r²SCAN run on TaLaO4 in I4_1/a, P = 20 GPa finished: orientationally averaged effective hole mass (harmonic average) = 2.066 m_0